Computed values

When Ru monovacancy in a-Ru70Ta30 (mean over sites) is calculated with RPBE on r²SCAN geometries (remark: not checked against measurements; a learned potential made the glass; sites were chosen for an easy hop of the host's atom), the barrier for a neighbouring Ru atom to hop in is 0.40 eV.